Computed values

r2SCAN+rVV10 gives a surface Ge atom (bonded to 3 Ge, and to B of the adsorbate; 0.4 Å below the adsorbate-free surface's top heavy atom) beside intact adsorbed BCl3 on adsorbate-free Ge(100) with buckled Ge-Ge dimers in a p(2×2) arrangement (θ = 0.78 nm⁻²) (remark: partly dissociated, with a bond stretched by over 18%; at best metastable, as a reacted form is lower) a length of the shortest germanium–germanium bond of 2.43 angstrom, a length of the longest germanium–germanium bond of 2.50 angstrom and a length of the Ge-B bond to the adsorbed species of 2.11 angstrom.